With rev-vdW-DF2, we obtain for Zr(cyclo[C(CH3)CHCCHCH]) adsorbed on Al-terminated D023-ZrAl3(110) (remark: this method missed its lab check) a formation energy (against Zr(s), CH4(g) and H2(g)) of 4.75 eV.
With rev-vdW-DF2, we obtain for CH2OH* on Ir(111) at an acac precoverage of 1.9 nm⁻² (1.61 nm² cell, acac: acetylacetonate) (remark: this method missed its lab check on clean surfaces) a formation energy (against CH4(g), H2O(g) and H2(g)) of 0.71 eV.
With hybrid DFT (HSE06), we obtain for interstitial C near the interface between nitrided SiO2 and the polar faces of 4H-SiC (5.6 Å into the amorphous SiO2 from interface 2, the C face, (000-1), of 4H-SiC against nitrided SiO2, bonded to 2 O + 1 Si at charge +2, bonded to 1 O + 2 Si at charge -2, Fermi level at the VBM of 4H-SiC, against graphite) (remark: one site in one model; includes a wider rearrangement of the stack; its rebonding leaves an atom further out short of a bond; involves a charge that breaks a bond of the interface's own; not converged with the cell's size; not checked against measurements) a formation energy (charge -2) of 9.78 eV.
Calculations on Rh–(cyclic CH2CHCHCHCHCH) fragment on the Rh(100) surface with r²SCAN+rVV10//rev-vdW-DF2 (remark: the same calculation in rev-vdW-DF2 missed its lab check; a bond is so stretched that an adsorbate may be little more than its pieces) yield a formation energy (against Rh(s), CH4(g) and H2(g)) of 5.18 eV.
With RPBE//rev-vdW-DF2, we obtain for CH2CH2OH adsorbed on Mo(110) precovered with 3.6 PF3 per nm² (1.12 nm² cell) (remark: the same calculation in rev-vdW-DF2 missed its lab check on clean surfaces) a formation energy (against CH4(g), H2O(g) and H2(g)) of 1.87 eV and a change in adsorption energy from the clean surface (positive if weaker) of -0.33 eV.
With r²SCAN+rVV10//rev-vdW-DF2, we obtain for N(CH3)2 adsorbed on Si-terminated Mo3Si(110) precovered with 8.9 C per nm² (1.35 nm² cell) (remark: the same calculation in rev-vdW-DF2 missed its lab check on clean surfaces; the surface itself rearranges; may include a further rebuilding of the surface) a formation energy (against CH4(g), NH3(g) and H2(g)) of 0.68 eV and a change in adsorption energy from the clean surface (positive if weaker) of -0.52 eV.
Calculations on AlH3I adsorbed on the Al/Cu-terminated (101) surface of θ-CuAl2 with rev-vdW-DF2 (remark: this method missed its lab check) yield a formation energy (against Al(s), HI(g) and H2(g)) of -1.63 eV.
Calculations on the SiHI2/NiSi(111) adsorption system (Ni/Si-terminated, 8.6 CO/nm² preadsorbed) (slab cell with a surface area of 1.16 nm²) with optB88-vdW//rev-vdW-DF2 (remark: the same calculation in rev-vdW-DF2 missed its lab check on clean surfaces; the layer rearranges into a higher form than its reference, and a lower one may exist) yield a formation energy (against HI(g), SiH4(g) and H2(g)) of -1.21 eV.